First-principles data

When AcHICl (space group R3m) is calculated with r²SCAN with spin–orbit coupling, the valence spin splitting is 270 meV, the conduction spin splitting is 0.00 meV and the conduction spin splitting coefficient α is 0.11 eV Å.

When RbPbAsO4 (space group P21/m) is calculated with r²SCAN with spin–orbit coupling, the valence spin splitting is 0.00 meV, the valence spin splitting coefficient α is 0.00 eV Å, the conduction spin splitting is 0.00 meV and the conduction spin splitting coefficient α is 0.00 eV Å.

We ran r²SCAN with spin–orbit coupling on tetragonal AcZnAsO (space group No. 129) and found that its valence spin splitting is 0.00 meV, its valence spin splitting coefficient α is 0.00 eV Å, its conduction spin splitting is 0.00 meV and its conduction spin splitting coefficient α is 0.00 eV Å.

When tetragonal LaMgGeF (space group No. 129) is calculated with r²SCAN with spin–orbit coupling, the valence spin splitting is 0.00 meV, the valence spin splitting coefficient α is 0.00 eV Å, the conduction spin splitting is 0.00 meV and the conduction spin splitting coefficient α is 0.00 eV Å.

When orthorhombic ordered Hg₀.₅Zn₀.₅O (space group No. 33) is calculated with r²SCAN with spin–orbit coupling, the valence spin splitting is 0.00 meV and the conduction spin splitting is 0.00 meV.

When orthorhombic Rb₂ZrAs₂ (space group No. 72) is calculated with r²SCAN with spin–orbit coupling, the valence spin splitting is 0.00 meV, the valence spin splitting coefficient α is 0.00 eV Å, the conduction spin splitting is 0.00 meV and the conduction spin splitting coefficient α is 0.00 eV Å.

When orthorhombic Zn₇O₂(AsO₆)(AsO₄) (space group No. 74) is calculated with r²SCAN with spin–orbit coupling, the valence spin splitting is 0.00 meV, the valence spin splitting coefficient α is 0.00 eV Å, the conduction spin splitting is 0.00 meV and the conduction spin splitting coefficient α is 0.00 eV Å.

When monoclinic SbNSe (space group No. 14) is calculated with r²SCAN with spin–orbit coupling, the valence spin splitting is 0.00 meV, the valence spin splitting coefficient α is 0.00 eV Å, the conduction spin splitting is 0.00 meV and the conduction spin splitting coefficient α is 0.00 eV Å.